Computed values

At the r²SCANh level, Cs4MgCdSn2 (C2/m) (C2/m order with 33% unlike pairs) (remark: doubtful: it includes the strain energy of another functional's geometry) shows a configurational energy relative to the ordered C2/m structure containing 100% unlike pairs of -9.277 meV per atom.
At the r2SCAN meta-GGA level, Rb4CuAgP2 (C2/m, no. 12) (C2/m ordered phase, 33% dissimilar pairs) shows a configurational energy relative to the ordered C2/m structure containing 100% unlike pairs of 1.379 meV per atom.